Simulation summary

rVV10 gives Sn<sub>2</sub>SeTe<sub>3</sub> (P3m1, #156) an enthalpy of formation of -0.1 eV per atom. PBEsol predicts that Cs<sub>2</sub>PbCdCl<sub>6</sub> (P4/mmm, #123) (ε<sub>biax</sub> = +1% in the (001) plane) has a conduction-band effective mass of 0.37 m0.